Simulation summary

Calculations on an N atom (in C6H18AlN3; bonded to 2 C and Al; one of 2 alike) of reacted Al(NMe2)3 (turned into C6H18AlClN3 (with Cl from the slab, on Si)) on Cl–Si(100)(2×1) with one Si–Cl bond per dimer atom (coverage 0.85 per nm²) with PBEsol ΔSCF on r2SCAN+rVV10 geometries (remark: its lab check passed, but had no case like this; other products may be lower) yield a binding energy Eb of the nitrogen 1s level with respect to the vacuum level of the surface without adsorbates (calibrated to one measured line) of 402.46 eV.
Calculations on an added N atom (bonded to 1 N at 1.56 Å, 2 Al at 1.90 to 2.02 Å and 1 Zn at 2.15 Å; 1.1 Å into the amorphous Al2O3 from the interface) at an O vacancy with 2 N in place of 2 O beside it (charge +2; 0.6 Å into the amorphous Al2O3 from the interface) in a stack of non-crystalline Al2O3 layer over a non-crystalline InGaZnO4 underlayer with r2SCAN ΔSCF on HSE06 geometries (remark: atoms' shifts narrowly missed their lab check; one small model of the interface; includes a wider rearrangement of the stack; an unsure alignment; atoms move off their sites) yield a core-level N 1s binding energy (on a scale that puts the mean O 1s line of the amorphous Al2O3 at 531 eV, calibrated to one measured line of each element) of 397.88 eV.
With r2SCAN ΔSCF on r2SCAN+rVV10 geometries, we obtain for an N atom (in C6H18N3Si; bonded to 2 C and Si, and to Ta of the surface; one of 2 alike) of reacted SiH(NMe2)3 (split into C6H18N3Si (on Ta) and H (on Ta)) on bare Ta(110) (coverage 0.81 per nm²) (remark: its lab check passed, but had no case like this; other products may be lower) a BE(N 1s) relative to the Fermi edge with single-line experimental calibration of 399.08 eV.
Calculations on a surface N atom (bonded to H and Si, and to O of the adsorbate; 1.2 Å below the adsorbate-free surface's top heavy atom) beside adsorbed atomic O on (0001)-oriented β-Si3N4 with 6.0 F per nm² and 6.0 NH per nm² (coverage 0.67 per nm²) with PBEsol ΔSCF on r2SCAN+rVV10 geometries (remark: its lab check passed, but had no case like this; a bond of the surface opens) yield a binding energy Eb of the nitrogen 1s level with respect to the vacuum level of the surface without adsorbates (calibrated to one measured line) of 405.01 eV and a N 1s core-level shift with respect to the substrate line of 2.21 eV.